crystal & symmetry & functional & bulk modulus [GPa] \\
\hline
CrCsO8S2 & P-3 & DFT (PBEsol) & 31 \\